| Crystal | Case | Method | Remark | Result |
|---|---|---|---|---|
| interstitial O in amorphous InGaZnO4 of low density (5.24 g/cm³) | at a site where it rests at charge 0 as a peroxide ion, with O bonded to Ga at 1.93 Å, Zn at 2.25 Å, In at 2.48 Å, and O bonded to Zn at 2.11 Å, In at 2.15 Å, Zn at 2.38 Å | HISS | a learned potential made the glass; not checked against measurements, and a related check on crystals missed; a single hole may be bound too weakly; one site in one model; a lower form of another sort isn't counted | effective U parameter (correlation energy) -0.95 eV |
| oxygen vacancy (V_O) close to the interface between amorphous Al2O3 and amorphous InGaZn4O7 | distance to interface 1 = 2.2 Å, in a-InGaZn4O7, Zn coordination number 4 | HSE06 hybrid DFT | one site in one model; a lower structure may be missing; this method missed its lab check | effective correlation energy U_eff at charge state +1 -0.58 eV |
| extra carbon atom in an interstitial position near the SiO2/SiC(1-100) boundary (4H polytype) | amorphous SiO2 side of interface 1, depth 5.7 Å, bound to 1 O and 1 Si in the +2 charge state, 1 O and 2 Si in the -2 state | HSE06 hybrid DFT | one site in one model; includes a wider rearrangement of the stack; the defect moves or rebonds away from this site; this method missed its lab check | effective correlation energy U_eff at charge state -1 0.95 eV |
| N_O defect in a-Ga-Zn-O (Ga/Zn = 5/1) | site: O, original bonds: O–Ga 1.86 Å, O–Ga 1.89 Å, O–Ga 1.98 Å | DD-PBE0 | a learned potential made the glass; not checked against measurements, and a related check on crystals missed; a single hole may be bound too weakly; one site in one model; may include the glass's own relaxation | effective U parameter (correlation energy) 0.45 eV |